OFR2 gives ZnMgSe2 in Pmc21 a harmonic mean of the directional hole effective masses of 0.429 m0.
DFT (PBEsol) gives Y2S2Se in No. 5 a harmonic mean of the directional hole effective masses of 0.449 m0 and a total energy with respect to the Immm-ordered phase of 15.59 meV atom⁻¹.
SCAN gives LiSeAsS in Cm (+0.5% biaxial strain in the (100) plane) (remark: doubtful) a harmonic mean of the directional hole effective masses of 0.325 m0.
DFT (r2SCAN) predicts that TaLaBa2O6 in No. 14 has a harmonic mean of the directional hole effective masses of 1.708 m0.